Calculations on Bi4SeS5 (Pm, no. 6) with r2SCAN+D4 yield an average volume per atom of 27 A^3/atom. With SevenNet-0 (machine-learned potential), we obtain for Si2CGe (P63mc, no. 186) an average volume per atom of 15 A^3/atom.